First-principles data

## CdNiC2O6 [R-3], +2% biaxial strain in the (0001) plane, other dimensions held
DFT-r2SCAN results
maximum site-projected spin moment: 1.726 Bohr magnetons
average in-plane normal stress (+ tensile, − compressive): 6.368 GPa

## RbMgAgTe2 [I-4m2], +1% uniaxial strain along [001], other dimensions held
DD-r²SCANH results
calculated direct band gap: 2.980 eV